KZn4AsO3 [P-6m2] / PBEsol / calculated bandgap energy 0.00 eV
TiZr<sub>2</sub>SiO<sub>8</sub> [#119] / PBE / enthalpy of formation -3.16 eV/atom
3R-WS<sub>2</sub> [#160], -1.6% uniaxial strain along [11-20] / HSE06@PBE / calculated lowest direct bandgap 2.550 eV; vs experiment: unstrained WS2 (3R, R3m): smallest direct gap 2.06 eV (77 K, A exciton transition energy, exciton binding not added)
BiSb<sub>3</sub>S<sub>6</sub>, 2D form, +2% uniaxial strain in its plane, at right angles to a shortest lattice vector / PBE0@PBE / calculated lowest direct bandgap 2.979 eV